## Rh(C2H4)2(acac)/Rh(211), acac: acetylacetonate
rev-vdW-DF2 results
change in zero-point energy upon adsorption: -0.08 eV
net Bader charge of the adsorbate: -0.26 e
work-function difference between the surface with and without the adsorbate, one adsorbate per 1.78 nm²: -0.84 eV
highest unscaled harmonic adsorbate frequency ω_max: 3114 cm-1

## quartz (SiO2) (space group P3221, trigonal), Cr substitutional on Si (Cr_Si), N↑ − N↓ equivalent to 2 μB at q = 0 and 3 μB at q = -1
HISS results
remark: this method missed its lab check
acceptor ionization energy (0/−): 5.00 eV
(0/−) thermodynamic transition level below the conduction band edge: 3.98 eV

## gas-phase ion-pair formation e⁻ + BCl(OMe) → B(OMe)⁺ + Cl⁻ + e⁻
CCSD(T)//ωB97X-D3(BJ) results
remark: not checked against measurements
0 K thermochemical limit for the reaction: 8.54 eV

## Zn-doped polar orthorhombic ZrO2 (Pca2₁) with Zn on 3.12% of cation sites and charge-compensating vacancies on 1.56% of O sites, cell relaxed to zero stress, single Zr31ZnO63 SQS, lowest-energy polarization inversion path found with no imposed uniformity, 32 f.u.
r2SCAN meta-GGA results
remark: not checked against measurements
ΔEsw (switching barrier): 24.9 meV per formula unit

## Mo_S in free-standing monolayer 2H-MoS2
r2SCAN+rVV10+SOC results
remark: such values missed their lab check
(+/0) thermodynamic transition level above the valence band edge: 0.37 eV
donor ionization energy (+/0): 1.36 eV
ε(+1/0) − E_vac: -5.75 eV
acceptor ionization energy (0/−): 1.38 eV
(0/−) thermodynamic transition level below the conduction band edge: 0.35 eV
ε(0/-1) − E_vac: -4.75 eV

## Si dangling bond (backed by two Si and one O) with P in place of the Si near the interface of HfO2 on Si(001), depth 0.6 Å in the Si, lower (001) face against HfO2, interface 2
r2SCAN meta-GGA results
remark: one site in one model; not checked against measurements
passivation reaction energy (negative if exothermic) exchanging atoms with black P and Si (Fermi level at mid-gap of Si): -0.38 eV

## non-crystalline InGaZnO4, In atom (bonded to 5 O; 2.68 Å from the defect) at an O vacancy holding two H (charge +2; as one H on metal and a hydroxyl; the missing O was bonded to 3 In; nearest metals In at 2.0 Å, In at 2.1 Å, In at 2.3 Å, Zn at 3.1 Å and In at 3.2 Å)
HSE06 on r2SCAN geometries results
remark: such values missed their lab check, which had only other elements; a learned potential made the glass
¹¹⁵In NQCC (C_Q): -187 MHz

## RuAl (space group Pm-3m, cubic), free-standing 1.05 nm thick (110) film, slab of 5 atomic layers, ordered H adlayer (7.9 atoms/nm²) on the top surface, 300 K, transport along [1-10]
RPBE on rescaled r2SCAN geometries results
remark: not checked against measurements; functionals differ widely on its moments
ballistic-limit G/W (chemical potential shift Δμ = -0.2 eV): 13.3 G₀/nm
ballistic-limit G/W (chemical potential shift Δμ = -0.1 eV): 11.5 G₀/nm
ballistic-limit G/W (chemical potential shift Δμ = +0.1 eV): 8.68 G₀/nm
ballistic-limit G/W (chemical potential shift Δμ = +0.2 eV): 7.44 G₀/nm

## gaseous OsF⁻, quintet, anion of: osmium monofluoride
ωB97X-D3(BJ) results
q_Hirshfeld(Os): -0.59 e
q_Hirshfeld(F): -0.41 e
Hirshfeld atomic spin population of osmium: 3.81
Hirshfeld atomic spin population of fluorine: 0.19

## zinc-blende Ge0.5Si0.5 (space group F-43m, cubic), W substitutional on Ge (W_Ge)
DD-RSH-CAM results
highest stable defect charge state: 0.00 e
lower limit of the stable charge states: -1 e

## Ta (space group Im-3m, cubic), substitutional Ti impurity (Ti_Ta)
r2SCAN meta-GGA results
remark: not checked against measurements
dissolution energy of Ti, referenced to bulk Ti: 0.22 eV

## gas-phase InCl3⁺ production via e⁻ + InCl3(PH3) → InCl3⁺ + PH3 + 2e⁻
PBE0-D3(BJ)//ωB97X-D3(BJ) results
remark: not checked against measurements
0 K thermochemical limit for the reaction: 11.56 eV